formula & system & theory & average calcium–chlorine bond length [Å] & mean Ca–O(aqua) distance [Å] & hydrogen-bond number NHB (donor: solute, acceptor: outer waters) & number of hydrogen bonds accepted from outer-sphere water molecules \\
\hline
aqueous [CaCl(H2O)6]⁺ & pentagonal bipyramidal, singlet & B3LYP-D4/C-PCM with 12 explicit outer waters & 2.767 & 2.473 & 11 & 7 \\